| Compound | Theory | Remark | ZPE correction to the penetration barrier, from the adsorbed state [eV] |
|---|---|---|---|
| one H atom on suspended 1H-MoS2 monolayer with a closest-spaced top–bottom pair of S vacancies | r2SCAN+rVV10 | only between two bound sites, not for getting free; leaving the opening costs more | 0.03 |